formula & space group & system & functional & net magnetic moment [μB/atom] \\
\hline
Fe$_{3}$Pt$_{2}$PdNi$_{6}$ & Pmm2 & at 10 GPa & HSE06 hybrid DFT & 1.37 \\
Mn$_{4}$CuC$_{2}$As & P$\bar{6}$m2 & lattice parameters set to Mn$_{4}$AuC$_{2}$As values & GGA-PBEsol & 1.01 \\
Li3CoC4 & Immm & - & HSEsol & 0.04 \\
LiMnPO & Pmma & - & r2SCAN meta-GGA & 0.00 \\